RuO2* → RuO* + O* on Ru(0001) precovered with 3.9 CO/nm² (in-plane cell area 1.02 nm²) was studied in r²SCAN+rVV10//rev-vdW-DF2 (remark: this method puts whole depositions too far uphill), where its reaction energy (each species adsorbed separately) equals -0.67 eV.
the reaction MoO(HCl)NCl* → MoONCl* + HCl* on Mo/N-terminated β-Mo2N(001) was studied in harmonic transition-state theory on r²SCAN+rVV10//rev-vdW-DF2 (remark: the same calculation in rev-vdW-DF2 missed its lab check on barriers), where its log10 of the backward rate constant in s⁻¹ (300 °C, per site at unit coverages) equals 7.6.
The Fe(Si) defect in sinoite (Si2N2O) (charge -2, spin 2, about C1 symmetry, nucleus: Fe with 1 O at 1.88 Å and 3 N at 1.98 Å, part of the defect and with the most spin) was studied in r²SCAN on HSE06 geometries (remark: transition-metal guests' couplings missed their lab check; the orbital term is left out, and may be large), where its isotropic ⁵⁷Fe hyperfine coupling a equals -12.9 MHz and its axial ⁵⁷Fe hyperfine coupling b (A∥ = a + 2b) equals 5.12 MHz.
SiH2Cl adsorbed on Si-terminated tetragonal MoSi2(112) was studied in r²SCAN+rVV10//rev-vdW-DF2 (remark: the same calculation in rev-vdW-DF2 missed its lab check; some starts fell apart, so it may be short-lived), where its formation energy (against SiH4(g), HCl(g) and H2(g)) equals -1.76 eV.
an adsorbed Cu monomer on a pseudomorphic Ta double layer on W(110) was studied in RPBE (remark: not checked against measurements; the added element's arrangement is assumed), where its hopping diffusion barrier in the easiest direction equals 0.264 eV.
The etch step (*O)2Si(OH)2 + H2O(g) → (*O)Si(OH)3 + *OH (H2O breaking the Si-O back bond, with a neighbouring group of the surface as the proton's relay) on SiO2(0001) (α-quartz, 9.7 geminal SiOH/nm²) (simulation cell of 1.44 nm²) was studied in r²SCAN+rVV10, where its change in the cell's outward dipole (with the products adsorbed, from the surface before the step) equals 0.06 e Å.
Within PBE0-D3(BJ)//ωB97X-D3(BJ), the pre-reaction complex for Mo(CO)5 + Si(NH2)4 → MoH(NHSi(NH2)3)(CO)5 in the gas phase (singlet; second reactant: a molecular model of an amino group; surface modeled: silicon nitride) (remark: not checked against measurements) is found to have an enthalpy at 298 K relative to the separated reactants of -129.8 kJ/mol.
Vacancies created by randomly removing N atoms in HfN (Fm-3m) (12.0 defects per 100 lattice sites, i.e. 24% of the N sublattice) was studied in LDA on PBEsol geometries, where its density of states at the Fermi level equals 0.37 states/(eV atom).
Within r²SCAN on HSE06 geometries, the Al(N) defect in AlN (charge +3, spin 1/2, about C1 symmetry, nucleus: Al with 3 N at 1.83 to 1.87 Å and 1 Al at 2.54 Å, 2.54 Å from the atom with the most spin) (remark: this charge is never the stable one) is found to have a quadrupole coupling eQVzz/h of ²⁷Al of 13.5 MHz and a net spin on the atom (in its Voronoi cell) of 0.102 electrons.
H2O adsorbed on a full inhibitor layer of pyrrole (bound by pyrrole + OH* → C4H4N* + H2O; 3.3 per nm²) on amorphous HfO2 with 6.7×10¹⁴ OH/cm² (surface cell area 1.19 nm², p = 10 Pa) was studied in transition-state theory on ωB97M-V//r²SCAN+rVV10 (remark: r2SCAN+rVV10 missed its lab check on layers' densities and losses; one patch of a glass that a learned potential made), where its log10 of the equilibrium fractional coverage by the intact molecule, ignoring reactions (250 °C) equals -2.1.
Within ωB97X-D3(BJ), gaseous YCl (name: yttrium monochloride) is found to have a Y-Cl distance of 2.383 Å.
A Ga atom (bonded to 4 O; 3.82 Å from the defect) at interstitial H (charge +1; as a hydroxyl; nearest metals Zn at 2.5 Å, Zn at 2.5 Å, In at 2.7 Å, Ga at 3.0 Å and Ga at 3.0 Å) in amorphous phase of InGaZnO4 (270 K/ps quench) was studied in r²SCAN (remark: not checked against measurements; a learned potential made the glass; without the cell's charged background, about 0.2 eV higher per unit of positive charge; with the core hole its sign may differ), where its initial-state Ga 1s binding-energy shift (relative to its element's mean in the defect-free film) equals 0.03 eV and its initial-state Ga 1s binding-energy shift (relative to the same atom without the defect) equals 0.06 eV.